Computed values

Compound, Symmetry, Method, Result
MgAg7Zn2Sb2, Cmmm, DFT (r2SCAN), interband ε_2 at 0.5 eV 68; interband ε_2 at 0.75 eV 65; interband ε_2 at 1 eV 48; interband ε_2 at 1.25 eV 34; interband ε_2 at 1.5 eV 27; interband ε_2 at 2 eV 22
Fr2PtF6, P-3m1, DFT (r2SCAN), average Bader volume of Fr 37.2 Å³; average Bader volume of Pt 12.2 Å³; average Bader volume of F 15.3 Å³